Simulation summary

crystal	symmetry	case	method	result
ZrMoTe8	P422	(100) surface, 6.6 Å film	revPBE	work function 4.3 eV
ZrWTe8	P422	(100) surface, 19.4 Å film	PBEsol	density of states within about 0.2 eV of the Fermi level 0.522 states/eV per atom
Sb₂Ge₃O₉	P6₃/m, No. 176	atomically thin sheet, 1-layer	rev-vdW-DF2	mean electron mass 5.99 m_e
Ti₄C₂Te₃Se	Amm2, No. 38	-	rev-vdW-DF2	mean distance from Se to its 4 nearest neighbours 2.613 Å